Computed values

- wurtzite GaN, zinc–manganese defect pair (Zn_Ga–Mn_Ga), charge -1, spin 2, about Cs symmetry, nucleus: Ga with 4 N at 1.93 to 1.95 Å, 3.21 Å from the atom with the most spin, mean of 2 alike: r²SCAN on HSE06 geometries (remark: the isotropic part lacks core polarization; in a test radical the isotropic part was over 25% off the all-electron value) Fermi contact term for ⁶⁹Ga 17.0 MHz, ⁶⁹Ga anisotropic hyperfine parameter b (A∥ = a + 2b) 0.83 MHz
- ferroelectric orthorhombic HfO2, scandium–nitrogen defect pair (Sc_Hf–N_O), charge +1, spin 1/2, on the O site with 3 Hf at a mean 2.10 Å, about C1 symmetry, nucleus: N with 1 O at 1.39 Å, 1 Sc at 2.08 Å and 1 Hf at 2.19 Å, part of the defect and with the most spin: DD-PBE0 on HSE06 geometries (remark: the electron may be partly the host's own) a_iso(¹⁴N) 27.6 MHz, nitrogen-14 anisotropic hyperfine parameter (A∥ − a)/2 39.7 MHz, ¹⁴N nuclear quadrupole coupling constant -7.35 MHz, net unpaired spin inside the atomic Voronoi polyhedron 0.772 electrons
- gaseous Ru(CO)(N2), name: carbonyl(dinitrogen)ruthenium: G0W0@ωB97X-D3(BJ)//ωB97X-D3(BJ) (remark: not checked against measurements) IE of occupied level 1, numbered from the top with degenerate levels merged 7.2 eV, IE of occupied level 2, numbered from the top with degenerate levels merged 7.6 eV, IE of occupied level 3, numbered from the top with degenerate levels merged 8.0 eV, IE of occupied level 4, numbered from the top with degenerate levels merged 8.2 eV, IE of occupied level 5, numbered from the top with degenerate levels merged 8.8 eV, IE of occupied level 6, numbered from the top with degenerate levels merged 14.3 eV
- clean Cu(111) surface, Cl atom (bonded to Al, and to Cu of the surface; Cl-Al 2.20 Å, Cl-surface Cu 2.60 Å) of intact adsorbed Al2Cl6, coverage 1.14 per nm²: PBEsol ΔSCF on r²SCAN+rVV10 geometries (remark: not checked against measurements; partly dissociated, with a bond stretched by over 18%; at best metastable, as a reacted form is lower) BE(Cl 2p3/2) + Φ(adsorbate-free surface) − BE(Cl 2p3/2, Cl bonded to Al in Al2Cl6 gas) -2.70 eV
- β-Si3N4 (P63/m), Hf on Si's site next to Mg on Si's site, charge -1, spin 1/2, about Cs symmetry, nucleus: Si with 4 N at 1.64 to 1.77 Å, 3.43 Å from the atom with the most spin, mean of 2 alike: DD-PBE0 on HSE06 geometries (remark: the isotropic part lacks core polarization) isotropic part of the ²⁹Si hyperfine tensor 3.58 MHz, b(²⁹Si) (A∥ = a + 2b) -0.49 MHz
- amorphous In-Ga oxide (In:Ga = 2:1), O atom (bonded to 2 In and 1 Ga; 3.47 Å from the defect) at interstitial H (charge -1; as a hydroxyl; nearest metals In at 2.8 Å, In at 2.9 Å, Ga at 2.9 Å, In at 3.0 Å and In at 3.1 Å): r²SCAN (remark: not checked against measurements; a learned potential made the glass; metals trap two of the electrons, and in HSE06 such forms are almost never as stable as charge +1; includes a lasting rearrangement of the glass; without the cell's charged background, about 0.2 eV higher per unit of positive charge; with the core hole its sign may differ) initial-state contribution to the O 1s binding energy shift from the average over O atoms in the defect-free film -0.09 eV, O 1s binding energy shift without final-state effects, relative to the same atom in the absence of the defect -0.02 eV
- reaction MoO2Br2(g) + 9 SiH2I2(g) → MoSi2(s) + 2 SiI3OH(g) + 4 SiHI3(g) + SiBr2(g) + 6 H2(g): r²SCAN+rVV10//rev-vdW-DF2 (remark: this method missed its lab check, putting depositions too far uphill) reaction energy without zero-point or thermal corrections -3.00 eV, free energy of reaction, ΔGr, at 200 °C and a partial pressure of 1 bar for each gas -4.16 eV, free energy of reaction, ΔGr, at 300 °C and a partial pressure of 1 bar for each gas -4.40 eV, free energy of reaction, ΔGr, at 400 °C and a partial pressure of 1 bar for each gas -4.66 eV
- amorphous In-Ga-O with In:Ga = 1:1, O atom (bonded to 3 Ga; 3.48 Å from the defect) at an O vacancy with one H 2.5 Å away (charge -1; as H on metal; the missing O was bonded to 3 In; the metals nearest to the vacant site are In at 1.6 Å, In at 1.9 Å, In at 2.2 Å, Ga at 3.2 Å and In at 3.5 Å): HSE06 on r²SCAN geometries (remark: such values missed their lab check; a learned potential made the glass; metals trap two of the electrons, and in HSE06 such forms are almost never as stable as charge +1) NQCC C_Q for ¹⁷O 6.51 MHz
- bixbyite In2O3 (Ia-3), Hf on In's site next to interstitial F, charge +1, spin 1/2, on the In site with 6 O at a mean 2.19 Å, about C1 symmetry, nucleus: O with 1 Hf at 2.15 Å and 3 In at 2.19 to 2.22 Å, 2.58 Å from the atom with the most spin: HSE06 (remark: a lower, rearranged state exists) l = 1 component of the spin population in the atom's PAW sphere 0.035 electrons
- H3PO4-mediated Si–N bond breaking with H3O⁺ participation in the Si(NHSiH3)2(NH2)-NHSiH3 cluster model of SiN_x in aqueous media, 3 further explicit waters, etchant at 1 mol/L, its parts already together, associative path: r²SCAN-D4/SMD//B3LYP-D4 (remark: this method missed its lab check; ωB97M-V's Si-N barriers are far below those from measured etch rates) ΔG‡ at 25 °C (maximum rise in G from the reactants or any prior minimum) 40.4 kJ mol⁻¹, log10(k_Eyring/s⁻¹) per bond at 25 °C with 1 mol/L pre-associated etchant 5.7
- Ni(iPr-dad)2 adsorbed on Ni/Si-terminated NiSi(010) (axes b < a < c), iPr-dad: 1,4-diisopropyl-1,4-diazabutadiene: r²SCAN+rVV10//rev-vdW-DF2 (remark: the same calculation in rev-vdW-DF2 missed its lab check) binding energy to the surface (negative if bound) -3.89 eV, formation energy w.r.t. Ni(s) + CH4(g) + NH3(g) + H2(g) 13.99 eV
- atomic O adsorbed on Ir(211) precovered with 5.5 O per nm², 1.09 nm² cell: r²SCAN+rVV10//rev-vdW-DF2 (remark: the same calculation in rev-vdW-DF2 missed its lab check on clean surfaces) formation energy w.r.t. H2O(g) + H2(g) 1.01 eV, change in adsorption energy relative to the clean surface (positive = weaker binding) 1.24 eV
- Ta (Im-3m), Os on Ta's site at the 1/2⟨111⟩ edge dislocation, Burgers vector 1/2⟨111⟩, line along ⟨112⟩, glide plane (110), one defect per 8.0 Å of line: PBEsol nearest-neighbor distance of Os in the bulk 2.78 Å, Löwdin charge of Os in the bulk 0.25 e
- C (Fd-3m), interstitial Na, charge -1, no free-carrier scattering: HSE06 (partly with r²SCAN force constants) + T-matrix and Boltzmann transport (remark: the same calculation in r2SCAN missed its lab check on dopants that give free carriers; from a small supercell, whose images affect the defect strongly) concentration of defects at which the phonon thermal conductivity at 300 K falls by 10% 1.1e+18 per cm³, concentration of defects at which the phonon thermal conductivity at 300 K falls by 50% 1.5e+19 per cm³
- loss of one H atom from adsorbed CHNH to the Pt(111) surface, leaving HCN* and H*: rev-vdW-DF2 (remark: this method missed its lab check) ETS − EIS, with the adsorbed reactant as initial state 1.31 eV
- Ge-Ge bond oxidation of GeH(OH)2-GeH3 (germanium cluster model) by H2O2 with F⁻ in aqueous solution, 3 further explicit waters, etchant at 1 mol/L, its parts already together, multistep oxidation: ωB97M-V/SMD//B3LYP-D4 (remark: this method missed its lab check) ΔG(separated reactants → reactant complex) at 25 °C 17.4 kJ mol⁻¹, Gibbs free energy of the first transition state (Ge-O bond formation and 2 H transfers) relative to the separated reactants at 25 °C 70.6 kJ mol⁻¹, Gibbs free energy of the intermediate (adduct) relative to the separated reactants at 25 °C 55.0 kJ mol⁻¹, Gibbs free energy of TS2 (Ge–O formation, Ge–Ge and O–O cleavage, H transfer) relative to the separated reactants at 25 °C 128.4 kJ mol⁻¹, product-complex free energy at 25 °C, referenced to the free reactants -370.1 kJ mol⁻¹